DFT results

alpha-quartz SiO2, carbon–aluminum defect pair (C(Si)–Al(Si)), charge 0, C1 symmetry, local vibrational mode: the 2nd highest of 2
functional: DFT-r2SCAN
fractional contribution of the defect's carbon atom to the kinetic energy of the mode: 0.66
fractional contribution to the kinetic energy of the mode from one oxygen atom located 1.31 Å from the defect carbon: 0.13
fractional contribution to the kinetic energy of the mode from one oxygen atom located 1.30 Å from the defect carbon: 0.13
tilt of the defect C atom's oscillation direction away from the c-axis: 53 deg

bare W(110), reaction [C2H6N]* + HfCpCl3 → Cl* + [C2H6N]Hf(C5H5)Cl2 (HfCpCl3 = trichloro(cyclopentadienyl)hafnium) at a full inhibitor layer of bis(dimethylamino)dimethylsilane (bound by SiMe2(NMe2)2 → SiC4H12N* + C2H6N*; 1.3 per nm²), 1.48 nm² cell
functional: rev-vdW-DF2//r²SCAN+rVV10
remark: not checked against measurements; a higher saddle may lie on the way; from a constrained structure, not a true saddle; the top may be a constrained point on the way into the layer
apparent barrier (transition state vs. separated reactants): 1.50 eV

germanium substituting for a single rhodium atom 3.3 Å beneath the silicon-terminated (011) surface of RhSi in the MnP structure, axes b < a < c
functional: rev-vdW-DF2
remark: this method missed its lab check on pure metals; a whole plane shifted sideways, so it may depend on the slab's size; metastable, as a structure with a displaced host atom lies lower
Ge_Rh defect formation energy with chemical potentials from solid Ge and solid Rh: 2.69 eV

solid Ga2(mmp)2(Me)4, molecular crystal, space group P21/c, 2 formula units per primitive cell, hypothetical packing copied from the In analogue
functional: r²SCAN-D4//rev-vdW-DF2
remark: the same calculation in rev-vdW-DF2 missed its lab check on differences between like compounds; melting and decomposition are ignored; this method overstates metal-organics' vapor pressures, on average over tenfold
log₁₀(P_sat/Pa) at 25 °C: -0.7
log₁₀(P_sat/Pa) at 50 °C: 0.7
log₁₀(P_sat/Pa) at 100 °C: 2.9
log₁₀(P_sat/Pa) at 150 °C: 4.7
T_subl at p_sat = 1 Torr: 353 K

InGaZnO4 in No. 10, vacancy–silicon defect pair (Vac(In)–Si(Ga)), Ga and Zn ordered in rows, charge -1, spin 1/2, on the In site with 6 O at a mean 2.19 Å, about C1 symmetry, nucleus: Ga with 5 O at 1.87 to 2.15 Å, 4.79 Å from the atom with the most spin
functional: PBEsol on HSE06 geometries
remark: the isotropic part lacks core polarization
isotropic hyperfine parameter a(⁶⁹Ga): -9.08 MHz
b(⁶⁹Ga) (axial hf term, A∥ = a + 2b): 0.36 MHz

an O vacancy with added 2 H near the interface of amorphous Al2O3 on amorphous InGaZn4O7, 0.4 Å into the amorphous Al2O3 from interface 2
functional: TASK
remark: one site in one model; the passivant doesn't stay bonded at the defect; a nearby site is lower; a lower state of another sort isn't counted; includes a wider rearrangement of the stack; an unsure charge correction; the same calculation in HSE06 missed its lab check
trap energy E_T − E_V for the +4/+2 transition, with respect to the a-InGaZn4O7 valence band: 1.19 eV

atomic F adsorbed on TiN(111), with a full layer of O in the places of the next N, and H on one O in three, coverage 1.08 per nm²
functional: r²SCAN+rVV10
remark: an idealized termination; a bond of the surface opens
E_def(surface): 2.63 eV
adsorbate-surface interaction energy E_int at the adsorbed geometry: -6.95 eV
nonlocal correlation contribution to the adsorption energy (dispersion): 0.05 eV
ΔZPE_ads: 0.05 eV
maximum harmonic frequency of the adsorbate: 724 1/cm

baddeleyite (ZrO2), hydrogen–hydrogen defect pair (H(i)–H(i)), charge 0, C1 symmetry
functional: PBEsol at r²SCAN's lattice
H–H bond length at the defect: 0.774 Å